## Zr₂YCa₃As₆ [#12]
r2SCAN meta-GGA results
mean atoms-in-molecules (AIM) basin volume for Ca: 13.9 Å³
mean atoms-in-molecules (AIM) basin volume for Y: 15.3 Å³
mean atoms-in-molecules (AIM) basin volume for Zr: 14.7 Å³
mean atoms-in-molecules (AIM) basin volume for As: 33.6 Å³

## Zn₄Rh₂Sr₃ [#12]
r2SCAN meta-GGA results
mean atoms-in-molecules (AIM) basin volume for Sr: 20.0 Å³
mean atoms-in-molecules (AIM) basin volume for Rh: 30.5 Å³
mean atoms-in-molecules (AIM) basin volume for Zn: 23.2 Å³

## C37H28O4 [I-4]
r2SCAN+rVV10 results
mean atoms-in-molecules (AIM) basin volume for C: 11.7 Å³
mean atoms-in-molecules (AIM) basin volume for H: 6.3 Å³
mean atoms-in-molecules (AIM) basin volume for O: 13.6 Å³

## CuSr₂Ge₂O₇ [#113]
r2SCAN meta-GGA results
mean atoms-in-molecules (AIM) basin volume for Sr: 17.9 Å³
mean atoms-in-molecules (AIM) basin volume for Cu: 11.4 Å³
mean atoms-in-molecules (AIM) basin volume for Ge: 8.3 Å³
mean atoms-in-molecules (AIM) basin volume for O: 16.4 Å³

## Hf5Al [Cmmm]
r2SCAN meta-GGA results
mean atoms-in-molecules (AIM) basin volume for Hf: 20.8 Å³
mean atoms-in-molecules (AIM) basin volume for Al: 22.2 Å³

## Cu₅Ni₂La₄ [#10]
r2SCAN meta-GGA results
mean atoms-in-molecules (AIM) basin volume for La: 23.1 Å³
mean atoms-in-molecules (AIM) basin volume for Ni: 18.1 Å³
mean atoms-in-molecules (AIM) basin volume for Cu: 20.7 Å³

## Al₆Mn₆Zr [#44]
r2SCAN meta-GGA results
mean atoms-in-molecules (AIM) basin volume for Zr: 15.8 Å³
mean atoms-in-molecules (AIM) basin volume for Mn: 16.3 Å³
mean atoms-in-molecules (AIM) basin volume for Al: 13.4 Å³

## NiBr₂F₈ [#2]
r2SCAN+rVV10 results
mean atoms-in-molecules (AIM) basin volume for Ni: 9.1 Å³
mean atoms-in-molecules (AIM) basin volume for Br: 16.7 Å³
mean atoms-in-molecules (AIM) basin volume for F: 14.7 Å³

## La2Rh2Sn3 [C2/m]
r2SCAN meta-GGA results
mean atoms-in-molecules (AIM) basin volume for La: 23.0 Å³
mean atoms-in-molecules (AIM) basin volume for Rh: 22.6 Å³
mean atoms-in-molecules (AIM) basin volume for Sn: 24.4 Å³

## CuSc₂ [#63]
r2SCAN meta-GGA results
mean atoms-in-molecules (AIM) basin volume for Sc: 14.9 Å³
mean atoms-in-molecules (AIM) basin volume for Cu: 26.0 Å³

## Ru₂CoO₆ [#65]
r2SCAN+U results
mean atoms-in-molecules (AIM) basin volume for Co: 8.1 Å³
mean atoms-in-molecules (AIM) basin volume for Ru: 9.9 Å³
mean atoms-in-molecules (AIM) basin volume for O: 10.9 Å³

## HfCd₂PbO₆ [#146]
r2SCAN meta-GGA results
mean atoms-in-molecules (AIM) basin volume for Pb: 13.6 Å³
mean atoms-in-molecules (AIM) basin volume for Cd: 14.8 Å³
mean atoms-in-molecules (AIM) basin volume for Hf: 10.1 Å³
mean atoms-in-molecules (AIM) basin volume for O: 13.2 Å³